Computed values

We ran rev-vdW-DF2 on the reaction Al(CH3)ClI* → Al(CH3)Cl* + I* on Al/Cu-terminated η2-CuAl(001) (axes b < c < a) and found that its Al-I bond length in the transition state (breaking bond) is 3.29 Å, its imaginary frequency of the transition state (magnitude, rigid slab) is 35 cm⁻¹, its Bader charge on the adsorbate in the transition state (net) is -0.50 e and its ZPE correction to the forward barrier is -0.01 eV. We ran B3LYP-D4/C-PCM on the third transition state in the aqueous cleavage of the Si-H bond of SiH2(NH2)-H (a cluster model of hydrogen-rich nitride or polysilazane) by HF (3 further explicit waters, etchant at 1 mol/L, associative path; at this point: Si-H breaks and 3 H transfers) and found that its silicon–hydrogen separation along the bond to the leaving group is 1.652 Å and its magnitude of the imaginary vibrational frequency is 320 cm⁻¹. We ran a mean-field microkinetic model on r2SCAN+rVV10//rev-vdW-DF2 (worse than guessing on published processes) on thermal ALD of NiSi on Ni/Si-terminated NiSi(111) from Ni(dmap)2, then Si2H6 (doses: 10 Pa for 2 s then 100 Pa for 10 s, with 5 s purges, dmap: 1-dimethylamino-2-propoxide) (remark: this model missed its lab check; the precursor already loosens a ligand as it lands; the model has no sink for the precursor's carbon, so any that stays limits growth; saturation is unsure, as dense layers rebuild the surface; no growth of NiSi, with solid SiO2 favoured; that may be false, as this functional puts deposition too far uphill) and found that its net GPC (Ni, 100 °C) is 0.00 atoms/nm², its net GPC (Si, 100 °C) is 0.00 atoms/nm², its net GPC (Ni, 400 °C) is 0.00 atoms/nm² and its net GPC (Si, 400 °C) is 0.00 atoms/nm². We ran HSE06 ΔSCF on r2SCAN+rVV10 geometries on a C atom (in C12H33HfN4; bonded to 2 H, N and C; one of 4 alike) of reacted Hf(NEtMe)4 (turned into C12H33HfN4 (with H from the slab, on Hf and O)) on hydroxylated monoclinic HfO2(-111), with 2.3 terminal OH, 2.3 bridging OH and 2.3 H2O per nm² (coverage 0.76 per nm²) (remark: not checked against measurements; other products may be lower) and found that its C 1s binding energy shift relative to C bonded to 2 H, N and C in gas-phase Hf(NEtMe)4 is -0.34 eV. We ran r2SCAN+rVV10 on Ce-doped polar orthorhombic ZrO₂ (Pca2₁) with Ce on 12.5% of cation sites (uniform switching with polar-spacer interchange, (001) film, ε_biax = +2%, one quasirandom Zr₂₈Ce₄O₆₄ cell) (remark: not checked against measurements; the path passes a structure below both polar states) and found that its ΔEsw (switching barrier) is 16.1 meV per formula unit. We ran harmonic transition-state theory on optB88-vdW//rev-vdW-DF2 on the reaction BF* + H* → HF* + B* on Pt(111) (remark: the same calculation in rev-vdW-DF2 missed its lab check on barriers; the saddle is only one stage's, and another may be higher; DFT didn't follow the whole path) and found that its base-10 logarithm of the per-site forward rate constant in s⁻¹ at 200 °C and unit coverages is -12.4, its base-10 logarithm of the per-site forward rate constant in s⁻¹ at 300 °C and unit coverages is -8.0, its base-10 logarithm of the per-site forward rate constant in s⁻¹ at 400 °C and unit coverages is -4.9 and its log₁₀(k_−1/s⁻¹), reverse step, per site with θ = 1 for each reacting adsorbate, T = 300 °C is 9.7. When Ca on Ga's site next to interstitial Li in beta-Ga2O3 (C2/m) (charge +1, spin 1/2, on the Ga site with 6 O at a mean 2.00 Å, about C1 symmetry, nucleus: Ga with 4 O at 1.80 to 1.91 Å, 1.91 Å from the atom with the most spin) is calculated with DD-PBE0 on HSE06 geometries (remark: the isotropic part lacks core polarization), the isotropic hf interaction constant a of ⁶⁹Ga is -71.4 MHz and the b(⁶⁹Ga) (axial hf term, A∥ = a + 2b) is 1.90 MHz. When an In atom (bonded to 5 O; 3.73 Å from the defect) at an O vacancy holding one H (charge -1; as H on metal; the missing O was bonded to 3 In and 1 Zn; nearest metals Zn at 2.1 Å, In at 2.3 Å, In at 2.5 Å, In at 2.5 Å and In at 2.8 Å) in low-density amorphous structure of InGaZnO₄ at 5.53 grams per cubic centimetre is calculated with HSE06 on r2SCAN geometries (remark: such values missed their lab check, which had only other elements; a learned potential made the glass; it may ionize in a larger cell; metals trap two of the electrons, and in HSE06 such forms are almost never as stable as charge +1), the ¹¹⁵In quadrupolar coupling constant C_Q is 123 MHz. When the first transition state in the aqueous cleavage of the Si-O bond of Si(OH)3-OAl(OH)2(H2O) (a cluster model of a silicate of Al) by HF2⁻ (3 further explicit waters, etchant at 1 mol/L, associative path; at this point: Si-F forms) is calculated with ωB97M-V/SMD//B3LYP-D4, the WBI(Si–O_leaving) is 0.78, the IAO partial charge of the central Si is 1.89 e, the leaving-oxygen IAO charge is -1.08 e and the WBI(Si–F, forming) is 0.29. When an O vacancy with one H 2.9 Å away (charge 0; as H on metal; the missing O was bonded to 1 Ga and 3 Zn; the metals nearest to the vacant site are Zn at 1.7 Å, Zn at 1.9 Å, Ga at 3.4 Å, Zn at 3.4 Å and Ga at 3.6 Å) in a-GaZnO (Ga:Zn = 1:2) is calculated with HSE06 on r2SCAN geometries (remark: not checked against measurements; a learned potential made the glass; this form is never the stable one in HSE06), the standard deviation σ of the entire In, Ga and H hyperfine pattern in ESR is 1.4 mT, the rms EPR linewidth ΔB_rms (whole pattern, In, Ga and H hyperfine structure, top-contributing nucleus left out) is 1.1 mT and the spin participation ratio (as a fraction of a cell of about 160 atoms) is 0.039. We ran ωB97M-V/C-PCM//B3LYP-D4 on the aqueous cleavage of the Ge-H bond of Ge(GeH3)(SiH3)2-H (a cluster model of SiGe) by F⁻ (3 further explicit waters, etchant at 1 mol/L, direct path with no adduct) (remark: this method missed its lab check) and found that its Gibbs free energy of the reactant complex relative to the separated reactants at 25 °C is 47.6 kJ/mol, its ΔGTS relative to the free reactants at 25 °C (Ge–F formed, Ge–H broken, H transferred) is 195.4 kJ/mol and its ΔG(separated reactants → product complex) at 25 °C is 54.9 kJ/mol. We ran HISS on a Si dangling bond (backed by two Si and one Ge, a centre of the Pb family) with added F near the interface of SiO2 on Si0.5Ge0.5(001) strained to Si (0.9 Å into the Si0.5Ge0.5 from interface 1) (remark: one site in one model; the site was built around H, so may be tight; a lower structure may be missing; the passivant doesn't stay bonded at the defect; the defect moves or rebonds away from this site; its rebonding leaves an atom further out short of a bond; not checked against measurements) and found that its binding energy Eb referenced to an isolated F atom, positive for a bound state, with the defect charge unchanged at -1 is 3.72 eV. We ran RPBE on r2SCAN geometries on Zr-site Ta in amorphous Cu₅₀Zr₅₀ (sample mean, one value per site) (remark: not checked against measurements; a learned potential made the glass; only 1 site gave a value; sites were chosen for an easy hop of the host's atom) and found that its dopant–vacancy pair binding energy, adjacent Zr vacancy, positive if attractive is -0.38 eV and its migration energy for exchange with a neighbouring Zr vacancy is 0.61 eV. When the Be(Ga)-P(N) complex in GaN (charge +1, C1 symmetry, local vibrational mode: the 6th highest of 8, in a phonon gap) is calculated with r2SCAN meta-GGA (remark: its lab check passed, but had no case like this), the harmonic frequency is 437 cm⁻¹. When O_i near the interfaces of the HfO₂/SiO₂/Si(110) stack (4.0 Å into the amorphous HfO2 from interface 3, the second interface of SiO2 with HfO2, bonded to 2 Hf + 1 O at charge 0, bonded to 3 Hf at charge -2) is calculated with TASK (remark: one site in one model; shallow levels aren't counted; the defect moves or rebonds away from this site; its depth differs with its charge), the equilibrium charge state for any Fermi level position in the Si gap is -2 e. We ran r2SCAN+rVV10 on SnS-type PbGeS₂ monolayer with upper Ge–S and lower Pb–S sublayers, uncharged 180° domain wall (starting wall site a row with the metal on the upper side, wall density two per 6 cells) (remark: not checked against measurements; the wall may be at a saddle, and functionals differ widely) and found that its domain wall formation energy (< 0 when stripe domains are lower in energy) is 86.19 meV/Å and its ratio of the peak polar displacement between domain walls to that of the monodomain layer is 1.12. When an O atom (bonded to 3 Ga at 1.88 to 1.89 Å) in a-InGaZnO (In:Ga:Zn = 2:3:1) (quenched structure 3, no defects) is calculated with r2SCAN meta-GGA (remark: such values missed their lab check; a learned potential made the glass), the ¹⁷O QCC (C_Q) is 5.60 MHz and the EFG asymmetry parameter η is 0.30. We ran optB88-vdW//rev-vdW-DF2 on bond scission in SiBr₂I₂* yielding SiBrI₂* + Br* on Si-terminated HfSi(210) (axes chosen so that b < c < a) (remark: the same calculation in rev-vdW-DF2 missed its lab check; an adsorbate has partly split; it probably has a faster way to split) and found that its barrier height from the adsorbed reactant to the transition state is 0.19 eV. When an NbOI2-type monolayer of TiOBr2 (in a form with no polar shift, on its own relaxed lattice) is calculated with DFT-LDA (remark: not checked against measurements), the E_tot − E_tot(polar) is 34.45 meV per 8-atom cell. When the etch step Cl(g) → Cl (on the site's own Si), with the surface's P-Si and Si-Cl parted, and Si-Cl formed (the first reaction of Cl• near the Si-Si dimer bond of (*Si)2(*SiCl)SiCl; doped with P; P in place of a subsurface Si, two bonds from the site) on Si(100)-(2×1):Cl with one Cl on each dimer atom (simulation cell with a 1.18 nm² cross-section parallel to the surface) is calculated with rev-vdW-DF2//r2SCAN+rVV10 (remark: not checked against measurements; without the halogen atom's spin-orbit coupling), the energy of reaction, separated reactants to product is -3.15 eV. When gaseous MoCp2F2 (name: bis(cyclopentadienyl)difluoromolybdenum) is calculated with G0W0@ωB97X-D3(BJ)//ωB97X-D3(BJ) (remark: not checked against measurements), the BE of occupied level 1 (levels counted from the highest, degeneracies grouped) is 6.7 eV, the BE of occupied level 2 (levels counted from the highest, degeneracies grouped) is 9.1 eV, the BE of occupied level 3 (levels counted from the highest, degeneracies grouped) is 9.5 eV, the BE of occupied level 4 (levels counted from the highest, degeneracies grouped) is 9.8 eV, the BE of occupied level 5 (levels counted from the highest, degeneracies grouped) is 10.4 eV and the BE of occupied level 6 (levels counted from the highest, degeneracies grouped) is 11.1 eV. When a Si atom (bonded to 3 O at 1.62 to 1.65 Å and 1 Si at 2.39 Å; 1.3 Å from the defect's centre; 3.8 Å into the amorphous SiO2 from the interface) at an O vacancy (charge 0; 3.2 Å into the amorphous SiO2 from the interface) in a stack of bilayer of a-SiO₂ on top of a-InGaZnO₄ is calculated with r2SCAN ΔSCF on HSE06 geometries (remark: atoms' shifts narrowly missed their lab check; one small model of the interface; the frozen core made Si's shifts 12% too large in test molecules), the Si 2p chemical shift relative to the same atom in the absence of the defect is -0.74 eV. When the Cd(Si) defect in 4H-SiC (P6₃mc) (4H polytype, charge -1, spin 1/2, on the hexagonal site of Si, about C1 symmetry, nucleus: C with 4 Si at 1.88 to 1.89 Å, 2.87 Å from the atom with the most spin) is calculated with PBEsol on HSE06 geometries, the ¹³C Fermi contact term a is 9.39 MHz, the dipolar ¹³C hyperfine coupling constant T (A∥ = a_iso + 2T) is 8.58 MHz and the net unpaired spin inside the atomic Voronoi polyhedron is 0.076 electrons. We ran LAK on r2SCAN geometries on an In atom (bonded to 5 O; 3.17 Å from the defect) at an O vacancy holding two H (charge 0; as two H on metals; the missing O was bonded to 1 In, 1 Ga and 2 Zn; nearest metals Ga at 1.6 Å, Zn at 1.9 Å, In at 2.5 Å, Zn at 2.7 Å and Zn at 3.4 Å) in a-InGaZnO (In:Ga:Zn = 4:2:3) (remark: such values missed their lab check, which had only other elements; a learned potential made the glass; the sign means little, as η is near 1) and found that its ¹¹⁵In quadrupolar coupling constant C_Q is -149 MHz. We ran r2SCAN meta-GGA on the Ag(Cd)-In(Cd) complex in CdTe (defect charge of 0) (remark: such values missed their lab check, which had only other elements) and found that its Cd 3d core-electron binding energy shift ΔCEBE referenced to defect-free bulk (initial-state model, mean of 2 atoms at a distance of 6.1 Å from the defect centre) is -0.13 eV and its initial-state ΔBE(Cd 3d) vs. defect-free crystal (single atom at r = 6.9 Å from defect center) is -0.14 eV. When Ta substituting for Al at the (112)[1-10] symmetric tilt grain boundary in θ-CuAl2 (1.21 solute atoms per nm²) is calculated with DFT (PBEsol) (remark: not checked against measurements; may include another fault beside the boundary; a lower structure may exist), the E_seg (best site, relative to the matching site in bulk CuAl₂, negative if bound) is -0.51 eV. When gaseous Fe(CO)5 (name: pentacarbonyliron) is calculated with CCSD(T)//ωB97X-D3(BJ) (remark: a large triples correction), the adiabatic ionization energy (AIE) is 7.95 eV. When one impact of a neutral 25 eV Ar atom on bare Al(111) (incident along the normal, aimed at a point 0.1 Å from the highest Al atom, on a line that passes 0.10 Å from Al at the top and 1.54 Å from Al 2.5 Å below the top, slab at 0 K, depths below the host's highest atom, negative above it) is calculated with r2SCAN molecular dynamics (remark: one trajectory, not a mean), the PE gain (t = 1.2 fs) is -0.03 eV, the PE gain (t = 7.1 fs) is 0.06 eV, the PE gain (t = 13 fs) is 0.56 eV, the PE gain (t = 19.1 fs) is 2.68 eV, the PE gain (t = 26 fs) is 11.48 eV and the PE gain (t = 27.5 fs) is 10.85 eV. When a free-standing (001) film of 6 cation layers cut from polar orthorhombic (Pca21) ZrO2 (polar axis c, with 1 × (O replaced by N on the positive face and O replaced by F on the negative face) per 27 Å² cell) is calculated with r2SCAN+rVV10 (remark: not checked against measurements; rough, as the bare film leaves this phase), the energy change from the bare film (per pair of charges put on the faces, taking up HF and NH3 and giving off H2O, negative if favorable) is 2.324 eV. When an unsupported (111) film with a thickness of 0.68 nm, made of cubic ScAl (Pm3̄m) (7 atomic layers, symmetric Al termination) is calculated with RPBE on rescaled r2SCAN geometries (remark: this method missed its lab check on elements' work functions), the work function Φ is 4.53 eV. We ran r2SCAN ΔSCF on an O atom (neighbours Zn at 1.92 Å (which has 4 O), Zn at 1.96 Å (4 O), Zn at 2.01 Å (4 O), Ga at 2.10 Å (3 O); 3.09 Å from the defect) at an O vacancy holding one H (charge -1; as H on metal; the missing O was bonded to 2 In and 1 Ga; nearest metals Ga at 1.6 Å, In at 1.7 Å, In at 2.4 Å, Zn at 3.3 Å and Zn at 3.7 Å) in a-InGaZnO (In:Ga:Zn = 5:1:6) (remark: not checked against measurements; a learned potential made the glass; it may ionize in a larger cell; metals trap two of the electrons, and in HSE06 such forms are almost never as stable as charge +1; without the cell's charged background, about 0.2 eV higher per unit of positive charge) and found that its core-electron binding energy shift ΔCEBE of O 1s from the O mean in the defect-free film is 0.18 eV. We ran PBE0-D3(BJ)//ωB97X-D3(BJ) on the reactant complex of the gas-phase ligand exchange MoCp2Cl2 + AlH3 → MoHCpCl2 + AlH2Cp (spin multiplicity 1) (remark: not checked against measurements) and found that its H − H(separated reactants) at 298 K is -112.0 kJ/mol.